Computed values

At the ωB97M-V/SMD//B3LYP-D4 level, the HF2⁻-mediated breaking of the Si–H bond of SiH2(NH2)–H in water (cluster model for H-rich nitride or polysilazane) (plus 3 explicit H2O, etchant conc. 1 M, proceeding associatively) (remark: this method missed its lab check; the change with temperature is unreliable; probably overstates the barrier, as another protonated group would leave first) shows a ΔG‡(80 °C, largest rise from reactants or any earlier minimum) of 67.7 kJ mol⁻¹ and a log10 k (Eyring, per bond, k in s⁻¹, 80 °C, 1 M etchant) of 2.9.
At the ωB97M-V/SMD//B3LYP-D4 level, the NH3-assisted Si(NHSiH3)(OH)2-NHSiH3 + H2O reaction (aqueous Si–N cleavage, silicon nitride cluster model) (plus 3 explicit H2O, etchant conc. 1 M, proceeding associatively) (remark: this method missed its lab check; the change with temperature is unreliable; ωB97M-V's Si-N barriers are far below those from measured etch rates) shows a ΔG‡(80 °C, largest rise from reactants or any earlier minimum) of 81.9 kJ mol⁻¹ and a log10 k (Eyring, per bond, k in s⁻¹, 80 °C, 1 M etchant) of 0.7.
At the ωB97M-V/SMD//B3LYP-D4 level, the attack of H3PO4 on SiF3-OZr(OH)3 (a cluster representing zirconium silicate) that breaks the Si–O bond in water (plus 3 explicit H2O, etchant conc. 1 M, proceeding associatively) (remark: this method missed its lab check; the change with temperature is unreliable; rough, as its top isn't a saddle; the metal has fewer neighbors than in many solids, so may react far more easily than its film; the metal may hold too few waters; forms with a further bridge, which can be much lower, were left out) shows a ΔG‡(80 °C, largest rise from reactants or any earlier minimum) of 55.4 kJ mol⁻¹, a log10 k (Eyring, per bond, k in s⁻¹, 80 °C, 1 M etchant) of 4.7, a ΔG‡(160 °C, largest rise from reactants or any earlier minimum) of 54.9 kJ mol⁻¹ and a log10 k (Eyring, per bond, k in s⁻¹, 160 °C, 1 M etchant) of 6.3.
According to ωB97M-V/SMD//B3LYP-D4, the aqueous oxidation of the Si-C bond of Si(OH)F2-CH3 (a cluster model of a low-k organosilicate) by H2O2 (3 further explicit waters, etchant at 1 mol/L, multistep oxidation) (remark: this method missed its lab check; the change with temperature is unreliable; probably too high, as this functional overestimates saddles with a long O-O bond) has a ΔG‡(80 °C, largest rise from reactants or any earlier minimum) of 157.3 kJ mol⁻¹ and a log10 k (Eyring, per bond, k in s⁻¹, 80 °C, 1 M etchant) of -10.4.